Calculated properties

crystal  symmetry  case  functional  remark  result
GeSiO4  C2  -  SevenNet-0 (machine-learned potential)  -  mean atomic volume 16.3 Å³/atom
GaIn2As2Sb  P-3m1  (0001) plane strained biaxially by -0.8%  MACE-MPA-0 (machine-learned potential)  -  mean atomic volume 23.5 Å³/atom
Sn3La2SrO9  P-3m1  at p = 2.5 GPa  PBEsol  -  mean atomic volume 14.1 Å³/atom
rutile tin dioxide  P4_2/mnm  +2% biaxial strain in (110), no Poisson relaxation  LDA  -  softest optical mode frequency at q = 0 (negative if unstable) 121.6 cm-1
BeBr2  Ibam  -  PBE+D3(BJ)  -  softest optical mode frequency at q = 0 (negative if unstable) 50.60 cm-1; mean electronic dielectric constant ε∞ 3.121; orientationally averaged refractive index in the long-wavelength limit 1.767
Ga2Al5N7  R3m  -  PBEsol  -  conduction-band effective mass 0.40 mₑ
Sb2Te3 (antimony(III) telluride)  -  sheet, under an in-plane biaxial strain of -1.5%  PBEsol  -  total energy per atom referenced to zero strain 3.654 meV/atom; mean in-plane 2D stress (positive = tensile) -1.257 N/m
Cs2GeCl6 (cesium hexachlorogermanate)  Fm-3m  (001) plane strained biaxially by -1.5%  PET-MAD-S 1.6 (machine-learned potential)  -  total energy per atom referenced to zero strain 1.010 meV/atom; mean in-plane stress (negative in compression) -0.320 GPa
IrPdGe2  P21  -  PBE  -  ρ 11.94 g cm⁻³; average nearest-neighbour interatomic distance 2.604 Å; lattice parameter along the a axis 4.956 Å; lattice parameter b 4.994 Å; cell length c 4.992 Å; lattice parameter β (conventional cell) 91.90 degrees
CdCa5O6  Cm  ε_[100] = -1.5%, uniaxial  PBE  doubtful  direction-averaged hole mass mh (harmonic mean) 1.957 mₑ
MgB2I8  P-3m1  -  PBE+D3(BJ)  -  lattice parameter along the a axis 7.555 Å; cell length c 8.685 Å; ρ 4.104 g cm⁻³; average nearest-neighbour interatomic distance 2.307 Å
ZnSnGe2O4  I4mm  -  LDA  -  mean atomic volume 14.0 Å³/atom